Simulation summary

Formula; Space group; System; Method; Remark; Vacuum work function [eV]
TiTa2Nb2; C2/m; (110) surface, 8.7 Å film; HSE; -; 3.9
Fe8Pt(100) surface; No. 139; d_slab = 8.6 Å; vdW-DF2; -; 4.5
CaAu2In2; -; (100) slab, around 9 Å in thickness, indices relative to the ordered structure's axes; r²SCAN; -; 4.0
TaRu3Ge2; -; (101) slab, around 11 Å in thickness, indices relative to the ordered structure's axes; optB88-vdW; -; 4.9
FeNi2(110) surface; No. 139; d_slab = 3.5 Å; WC; -; 4.6
AgAlSe2; R-3m; (10-10) surface, 5.4 Å film; DFT-LDA; -; 5.1
RhAl3(11-20) surface; No. 194; d_slab = 8.5 Å; GGA-PBEsol; -; 4.5
ScHfTi2Sb2(100) surface; No. 107; d_slab = 3.9 Å; HSE; -; 3.6
LaRhPF(101) surface; No. 129; d_slab = 10.7 Å; r²SCAN; -; 3.8
Rh2Zn4GeSi(11-20) surface; No. 187; d_slab = 10.2 Å; optB88-vdW; -; 4.9
Ti4MoC4(100) surface; No. 87; d_slab = 13.5 Å; r²SCAN; -; 3.8
Ra2AuO3; Immm; (001) surface, 20.1 Å film; r2SCAN+SOC; -; 1.3
AgCu3Al3(11-20) surface; No. 160; d_slab = 5.5 Å; DFT-LDA; doubtful: the cells may differ in a second way, such as a distortion that only some of them made, so their differences needn't come from the stated change; 4.5
SrAu6Ge(11-20) surface; No. 166; d_slab = 17.1 Å; v2-sregTM; -; 4.8
Mg2ZnSi(010) surface; No. 38; d_slab = 11.7 Å; MS-PBEl; -; 3.9
NbFe4B2; -; (100) film, about 8 Å thick (on the ordered crystal's own axes), with Ru for the outermost Fe; HSE; doubtful: the cells may be in different spin or electronic states, so their differences needn't come from the stated change; 4.9
Pt3Sn4(110) surface; No. 12; d_slab = 8.0 Å; optB88-vdW; -; 4.6
Ge2Te3(11-20) surface; No. 166; d_slab = 8.1 Å; mBEEF; -; 5.1
Y3PdZn2(110) surface; No. 123; d_slab = 5.0 Å; GGA-PBEsol; -; 3.2
EuIrSn2(001) surface; No. 63; d_slab = 7.5 Å; r²SCAN; -; 4.0
V2ZnN(10-10) surface; No. 194; d_slab = 7.4 Å; BEEF-vdW; -; 4.3
Ti2Co; -; (001) film, about 10 Å thick ({100} on the underlying cubic axes), with Nb for the outermost Ti; HSE12s; doubtful; 4.1
HfS2; -; nitrogen dopant on a sulfur site (NS) in a sheet, on 1 of 24 sublattice sites; GGA-PBEsol; doubtful; 6.6
LaRhSi(001) surface; No. 198; d_slab = 12.7 Å; r2SCAN+D3(BJ)+SOC; -; 3.2